| formula | system | method | remark | d(Mo_ads–Si_surf), shortest [Å] | shortest bond between an Mo atom of the adsorbate and an Mo atom of the surface [Å] | Mo-Br bond length of the adsorbed species [Å] |
|---|---|---|---|---|---|---|
| MoBr adsorbate on a tetragonal MoSi$_{2}$(112) slab with Si termination and a pre-existing Si adlayer of 7.3 atoms/nm² | 1.24 nm² cell | rev-vdW-DF2 | the search may have missed a lower arrangement of the layer | 2.45 | 3.17 | 2.48 |